AlInAg₂Te₄ [Pmn2₁, No. 31] by DFT (r2SCAN) → magnetic moment 0.00 μB/atom
Zr2Si [I4/mcm] by DFT (PBEsol) → magnetic moment 0.00 μB/atom
W3Mn [Fm-3m] by r2SCAN+rVV10 → magnetic moment 0.45 μB/atom
TaHfB₄ [P6/mmm, No. 191] by DFT (r2SCAN) → magnetic moment 0.00 μB/atom